First-principles data

formula; space group; case; method; density of states within about 0.4 eV of the Fermi level [states/eV per atom]
Bi₂ScCa; R3̄m, #166; Sn-on-Bi substitution, 1-in-14 replacement; r2SCAN+rVV10+SOC; 0.334